Calculated properties

When ZrBr2 (R-3) is calculated with r2SCAN+rVV10//rev-vdW-DF2 (remark: not checked against measurements; has imaginary modes; open d shells are described poorly without a U), the harmonic enthalpy of formation at 298 K (from solid Zr and Br2 gas at 1 bar) is -1.646 eV/atom.
We ran r2SCAN+rVV10//rev-vdW-DF2 on high-temperature trivanadium pentoxide (No. 15) (remark: not checked against measurements; open d shells are described poorly without a U) and found that its harmonic enthalpy of formation at 298 K (from solid V and O2 gas at 1 bar) is -2.725 eV/atom.
When MoCl4 (P-31m) is calculated with optB88-vdW//rev-vdW-DF2 (remark: not checked against measurements; has imaginary modes; open d shells are described poorly without a U), the harmonic enthalpy of formation at 298 K (from solid Mo and Cl2 gas at 1 bar) is -1.058 eV/atom.
When Pd15P2 (R-3) is calculated with RPBE//rev-vdW-DF2 (remark: not checked against measurements; counts from a falsely ferromagnetic state of an element), the harmonic enthalpy of formation at 298 K (from solid Pd and black phosphorus) is -0.261 eV/atom.